fluorinated wurtzite ZnO (10-10) surface with an F coverage of 11.9 nm⁻², reaction Zn(hfac)* + F* → Zn vacancy + ZnF(hfac)(g) at a top Zn atom (originally bonded to 4 F and 1 O), 1.34 nm² supercell by RPBE//r²SCAN+rVV10 (remark: not checked against measurements; the surface is metastable, as it has a lower form) -> E_des(etch product) 0.02 eV
ScF3(100) at its fivefold site, reaction ScBr* + 2 F* → Sc vacancy + ScF2Br(g) at a top Sc atom (originally bonded to 5 F), 1.62 nm² cell by rev-vdW-DF2//r²SCAN+rVV10 (remark: not checked against measurements; the vacancy's form may be peculiar to r2SCAN+rVV10) -> E_des(etch product) 5.10 eV
fluorinated Y2O3(111) surface of the bixbyite phase at a F coverage of 3.1 nm⁻², reaction Y(hfac)* + 2 F* → Y vacancy + YF2(hfac)(g) at a top Y atom (originally bonded to 3 O and 3 F), 1.94 nm² supercell by HSE06-D3(BJ)//r²SCAN+rVV10 (remark: not checked against measurements; a state may be metastable) -> E_des(etch product) 7.60 eV
clean (111) surface of bixbyite In2O3, reaction In(hfac)3* + 3 H* (on O) → In vacancy holding 3 H + In(hfac)3(g) at a top In atom (originally bonded to 5 O), 1.78 nm² supercell by RPBE//r²SCAN+rVV10 (remark: not checked against measurements; a state may be metastable; crowded by its periodic images) -> E_des(etch product) -0.97 eV
(10-14) NiCl2 with one additional NiCl2 unit, reaction Ni(hfac)2* → Ni(hfac)2(g) at the added Ni atom (originally bonded to 4 Cl), 1.44 nm² supercell by ωB97M-V//r²SCAN+rVV10 (remark: not checked against measurements; a structure isn't fully relaxed; another spin state is close in energy; crowded by its periodic images) -> E_des(etch product) 1.99 eV
surface-fluorinated β-Ga2O3(010), 11.6 F nm⁻², reaction Ga(C2H5)2* + F* → Ga vacancy + GaF(C2H5)2(g) at a top Ga atom (originally bonded to 3 F and 2 O), 1.37 nm² supercell by RPBE//r²SCAN+rVV10 (remark: not checked against measurements; a state may be metastable; the surface is metastable, as it has a lower form) -> E_des(etch product) 1.57 eV
glassy HfF4, reaction Hf(hfac)3* + F* → Hf vacancy + HfF(hfac)3(g) at a top Hf atom (originally bonded to 6 F), 1.39 nm² supercell by HSE06-D3(BJ)//r²SCAN+rVV10 (remark: not checked against measurements; a state may be metastable; crowded by its periodic images; includes a rearrangement of the surface; one site of one small amorphous model) -> E_des(etch product) 1.86 eV
YF3(010), reaction Y(Me2amd)* + 2 F* → Y vacancy + YF2(Me2amd)(g) (Me2amd = N,N'-dimethylacetamidinate) at a top Y atom (originally bonded to 8 F), 1.66 nm² supercell by r²SCAN+rVV10 (remark: not checked against measurements) -> E_des(etch product) 5.89 eV
CaF2(111), reaction Ca(NH3)* + 2 F* → Ca vacancy + CaF2(NH3)(g) at a top Ca atom (originally bonded to 7 F), 1.52 nm² supercell by RPBE//r²SCAN+rVV10 (remark: not checked against measurements) -> E_des(etch product) 4.29 eV
α-AlF3(01-12) + 1 AlF3, reaction AlH3* → AlH3(g) at the added Al atom (originally bonded to 5 F), 1.92 nm² supercell by rev-vdW-DF2//r²SCAN+rVV10 (remark: not checked against measurements) -> E_des(etch product) 2.03 eV
fluorinated α-Al2O3(0001) with 10.2 F/nm², reaction Al(NH3)* + 3 F* → Al vacancy + AlF3(NH3)(g) at a top Al atom (originally bonded to 3 F and 3 O), reconstructed surface, 1.37 nm² cell by RPBE//r²SCAN+rVV10 (remark: not checked against measurements; a state may be metastable; the starting site has a lower form; the surface has many rebuilt forms, and lower ones may exist) -> E_des(etch product) 2.95 eV
LaF3(0001), reaction LaI3* → La vacancy + LaI3(g) at a top La atom (originally bonded to 9 F), 1.33 nm² supercell by HSE06-D3(BJ)//r²SCAN+rVV10 (remark: not checked against measurements) -> E_des(etch product) 7.01 eV
Cl-terminated (-111) surface of monoclinic HfO2 with 9.2 Cl atoms per nm², reaction Hf(acac)3* + Cl* → Hf vacancy + HfCl(acac)3(g) at a top Hf atom (originally bonded to 4 O and 3 Cl), 1.31 nm² supercell by HSE06-D3(BJ)//r²SCAN+rVV10 (remark: not checked against measurements; a state may be metastable; crowded by its periodic images; includes the strain of a crowded layer; may include a rearrangement of the surface) -> E_des(etch product) 2.28 eV
F-covered monoclinic ZrO2(-111), 18.0 F atoms/nm², reaction ZrI3* + F* → Zr vacancy + ZrFI3(g) at a top Zr atom (originally bonded to already come out onto the surface, 6.4 Å from its site, and has 6 F), reconstructed surface, 1.33 nm² cell by r²SCAN+rVV10 (remark: not checked against measurements; the surface has many rebuilt forms, and lower ones may exist; the surface is metastable, as it has a lower form) -> E_des(etch product) 2.37 eV
(01-12) GaF3 with one additional GaF3 unit, reaction GaCl* + 2 F* → GaF2Cl(g) at the added Ga atom (originally bonded to 6 F), 2.01 nm² supercell by ωB97M-V//r²SCAN+rVV10 (remark: not checked against measurements) -> E_des(etch product) 2.73 eV
δ-ZnCl2(100) surface, reaction Zn(en)* + 2 Cl* → Zn vacancy + ZnCl2(en)(g) (en = ethylenediamine) at a top Zn atom (originally bonded to 4 Cl), 1.82 nm² supercell by r²SCAN+rVV10 (remark: not checked against measurements) -> E_des(etch product) 2.21 eV
glassy AlOF, reaction Al(CH3)3* → Al vacancy + Al(CH3)3(g) at a top Al atom (originally bonded to 4 F and 2 O), reconstructed surface, 1.39 nm² cell by rev-vdW-DF2//r²SCAN+rVV10 (remark: not checked against measurements; a state may be metastable; one site of one small amorphous model) -> E_des(etch product) 2.03 eV
adatom-bearing Cu(111), reaction Cu(Me2amd)2* → Cu(Me2amd)2(g) (Me2amd = N,N'-dimethylacetamidinate) at the added Cu atom (originally bonded to 3 Cu), 1.37 nm² supercell by r²SCAN+rVV10 (remark: not checked against measurements) -> E_des(etch product) 3.77 eV
amorphous HfOF2, reaction HfBr3* + F* → Hf vacancy + HfFBr3(g) at a top Hf atom (originally bonded to 6 F), 1.39 nm² cell by RPBE//r²SCAN+rVV10 (remark: not checked against measurements; a state may be metastable; one site of one small amorphous model) -> E_des(etch product) -0.37 eV
CoCl2(10-14), reaction Co(CH3CN)2* + 2 Cl* → Co vacancy + CoCl2(CH3CN)2(g) at a top Co atom (originally bonded to 5 Cl), 1.49 nm² supercell by rev-vdW-DF2//r²SCAN+rVV10 (remark: not checked against measurements) -> E_des(etch product) 1.66 eV
SrF2(111), reaction SrH* + F* → Sr vacancy + SrHF(g) at a top Sr atom (originally bonded to 7 F), 1.29 nm² cell by r²SCAN+rVV10 (remark: not checked against measurements) -> E_des(etch product) 6.55 eV
LiF(100), reaction Li(CH3)* → Li vacancy + Li(CH3)(g) at a top Li atom (originally bonded to 5 F), 1.18 nm² supercell by rev-vdW-DF2//r²SCAN+rVV10 (remark: not checked against measurements) -> E_des(etch product) 2.83 eV
MgCl2(10-14), reaction MgI2* → Mg vacancy + MgI2(g) at a top Mg atom (originally bonded to 5 Cl), 1.56 nm² supercell by RPBE//r²SCAN+rVV10 (remark: not checked against measurements) -> E_des(etch product) 1.30 eV
(100) HfF4 with one additional HfF4 unit, reaction Hf(py)2* + 4 F* → HfF4(py)2(g) (py = pyridine) at the added Hf atom (originally bonded to 6 F), 1.52 nm² supercell by r²SCAN+rVV10 (remark: not checked against measurements) -> E_des(etch product) 3.30 eV